Formula	Symmetry	Case	Functional	Remark	Result	observed
TiTaAl2C4	C2/m	-	r²SCAN	-	average volume per atom 10.2 Å^3/atom	-
TiRuIrSn	I-4m2	neutral Ru-on-Ti antisite, 32-atom cell, from the pure elements	r²SCAN	-	defect formation enthalpy ΔHf 2.76 eV	-
TiNbO4	Pmma	(100) surface, 7.8 Å film	GGA-PBEsol	-	specific surface energy 0.55 J/m²	-
IrNi3Se8	-	sheet	MS-B86bl	-	vacuum work function 5.17 eV	-
La₄Sn₃	I4̄3d	neutral V_{Sn} defect, 28-atom cell	r2SCAN+SOC	-	electronic density of states near the Fermi level (within about 0.4 eV) 0.798 states/eV per atom	-
Y₆Ga₆SeS₂	C2/m	-	r²SCAN	-	ρ 5.634 g/cm3; average nearest-neighbour interatomic distance 2.686 Å; lattice parameter a 7.070 Å; cell length b 12.24 Å; cell length c 7.824 Å; β angle of the conventional unit cell 107.6 deg	-
Y2PtSi	Amm2	(010) surface, 7.9 Å film	rev-vdW-DF2	-	electronic density of states near the Fermi level (within about 0.2 eV) 0.833 states/eV per atom	-
BaLaPd2Sb2	P-3m1	-	r²SCAN	doubtful	electronic density of states near the Fermi level (within about 0.4 eV) 0.395 states/eV per atom	-
TaVB₃ (001)	Cmcm	4.6 Å film	GGA-PBEsol	-	vacuum work function 4.88 eV	-
Ba₄InGa₃Bi₄	P3m1	-	HSE	-	computed energy band gap 0.47 eV	-
K₂BaThS₄	P2/m	Nb_{Th} defect, 1 in 4	DD-r2SCANH	doubtful	computed largest energy gap near the Fermi level 2.993 eV	-
Y₂Co₄Si₃P	P4mm	neutral Hᵢ defect, 40-atom cell, from the pure elements	GGA-PBEsol	-	defect formation enthalpy ΔHf 0.19 eV	-
Pb₄CdTe₅	-	(100) thin film, about 8 Å thick ({322} on the underlying cubic axes), with S for the outermost Te	HSE	-	ionization potential (IP) 4.82 eV	-
TaPt (101)	P4/mmm	18.4 Å film	HSE	-	computed energy band gap 0.00 eV	bulk TaPt (phase not stated): band gap 0 eV (a metal, no gap)
TiAgCuGa	F4̄3m	-	PET-OMAD-S (machine-learned potential)	-	average volume per atom 14.6 Å^3/atom	-
Mg₂Sc₂Zr	Fmmm	-	GGA-PBEsol	-	computed energy band gap 0.00 eV	-
Cd₁₁CuZn₂S₂Te₁₂	P1	-	r²SCAN	-	lattice parameter a 7.764 Å; cell length b 8.876 Å; cell length c 14.28 Å	-
Bi₂STeCl₂	P3m1	Br_{Cl} defect (site 1 of 2), 1 in 8	DFT-LDA	-	computed largest energy gap near the Fermi level 0.889 eV; computed HOMO-LUMO energy gap ΔEHL 0.889 eV	-
Y₂ZrIr₃ (101̄0)	P6₃/mmc	9.8 Å film	r2SCAN+SOC	-	computed energy band gap 0.00 eV	-
Sc₈C₃N	R3̄m	neutral V_{N} defect, 48-atom cell	r²SCAN	-	mean outward displacement of first-shell atoms from the defect site 0.113 Å; maximum atomic displacement in the host lattice 0.114 Å	-
Ti2TaNbC4	Pmmm	neutral C vacancy (next to 2 Nb, 2 Ta and 2 Ti), 32-atom cell, from the pure elements	PET-OMat-S (machine-learned potential)	-	defect formation enthalpy ΔHf 0.56 eV	-
CdI₂	P3̄m1	Zn_{Cd} defect (site 3 of 3), 1 in 12	r2SCAN+D3(BJ)	-	lattice parameter a 4.240 Å; cell length c 27.59 Å; doped-site bond distance d_avg, averaged over the 6 nearest neighbours 2.876 Å; ΔV_atom/V_atom -0.957 %	-
ScRuPtSn	I4̄m2	neutral Pt_{Sn} defect, 32-atom cell, from the pure elements	MS1	doubtful: it includes the strain energy of another functional's geometry	defect formation enthalpy ΔHf 0.97 eV	-
CdHg₂S₃	Cc	Br_{S} defect (site 3 of 3), 1 in 18	PET-MAD-S 1.6 (machine-learned potential)	-	ΔE_sub -0.56 eV	-
Hf2Ta3Sb4	Cm	-	MS1	doubtful: it includes the strain energy of another functional's geometry	enthalpy of mixing ΔH_mix from the I4/m end members Hf₅Sb₄ and Ta₅Sb₄ 38.38 meV atom⁻¹	-
Ru₈Si₉Ge₃	C2	-	PET-MAD-S 1.6 (machine-learned potential)	-	average volume per atom 14.2 Å^3/atom	-
phi-AgIn₂	I4/mcm	Hf_{Ag} defect, 1 in 8	GGA-PBEsol	-	electronic density of states near the Fermi level (within about 0.4 eV) 0.430 states/eV per atom	-
VSe	Cmcm	Na_{V} defect, 1 in 16	HSE	doubtful: it includes the strain energy of another functional's geometry	ΔE_sub 1.71 eV	-
Zr₂AgZn₆	P6/mmm	-	SevenNet-0 (machine-learned potential)	-	c44 22.12 GPa; νH 0.385; aggregate compressional wave velocity VP 4.035 km/s; polycrystalline shear wave velocity 1.743 km/s; Debye temperature derived from elastic moduli 228.1 K	-
α-Cu₃V₂O₈	P1̄	W_{V} defect, 1 in 4	r2SCAN+rVV10	-	net spin magnetic moment per cell 5 Bohr magnetons; largest local spin magnetic moment μ_spin 0.629 Bohr magnetons	-
Co₂PtPd (100)	P4/nmm	8.0 Å film	GGA-PBEsol	-	average nearest-neighbour interatomic distance 2.462 Å; film thickness t from the outermost nuclear positions 6.764 Å; minimum interatomic distance 2.293 Å	-
Pb₅SnS₅Te	Cm	neutral V_{Pb} defect (site 1 of 5), 36-atom cell, from the pure elements	MACE-MPA-0 (machine-learned potential)	doubtful: it includes the strain energy of another functional's geometry	defect formation enthalpy ΔHf 1.52 eV	-